DFT results

amorphous InGaZnO4 (cooled at 270 K/ps), Zn atom (bonded to 4 O; 2.84 Å from the defect) at interstitial H (charge -1; as a hydroxyl; nearest metals In at 2.5 Å, In at 2.5 Å, In at 2.8 Å, Zn at 2.8 Å and In at 3.0 Å) by LAK on r2SCAN geometries (remark: such values missed their lab check; a learned potential made the glass; metals trap two of the electrons, and in HSE06 such forms are almost never as stable as charge +1) → ⁶⁷Zn C_Q 26.0 MHz